Calculated properties

When A15 V3Ir (under +2.25% shear between [001] and [110]) is calculated with DFT (PBEsol), the lowest optical phonon at the zone centre (negative if imaginary) is 134.2 cm⁻¹.
We ran OFR2 on CuAuIn4 in P4/mmm and found that its calculated band gap is 0.00 eV.
When ordered LaAl0.5Ga0.5 in Pm is calculated with DFT-LDA, the density of states within about 0.4 eV of the Fermi level is 1.081 states/eV per atom and the energy of mixing from LaGa and LaAl in the Cmcm structure is -7.606 meV/atom.
We ran r2SCAN meta-GGA on Ta5VCN5 in P3m1 and found that its formation energy is -1.14 eV per atom.
We ran LAK on Cs2Mg2PAs in P4mm and found that its formation energy is -0.74 eV per atom.
We ran SevenNet-l3i5 (machine-learned potential) on K2InBiCl6 in R3 and found that its formation energy is -1.42 eV per atom.
We ran r2SCAN+rVV10 on ZrWMo in I4mm and found that its density of states within about 0.2 eV of the Fermi level is 0.669 states/eV per atom and its mean Fermi velocity is 5.144 10⁵ m/s.
We ran rVV10 on HfSnPtSe6 in R3 (4.5 GPa) (remark: without LO-TO splitting) and found that its highest zone-center phonon frequency is 214 cm⁻¹.